r²SCAN+rVV10 with HSE06 band edges gives the 2D heterostructure WSe2/BiTeI (remark: unreliable, as it has next to no gap) an electron barrier from the lower sheet into the upper of 1.784 eV.
r²SCAN+rVV10 with HSE06 band edges gives the 2D heterostructure PdS2/InSe an electron barrier from the lower sheet into the upper of 0.108 eV.
r²SCAN+rVV10 with HSE06 band edges gives In2Se3-tet on PbI2 an electron barrier from the lower sheet into the upper of 0.340 eV.
r²SCAN+rVV10 with HSE06 band edges gives BiI3 on InSe an electron barrier from the lower sheet into the upper of -0.694 eV.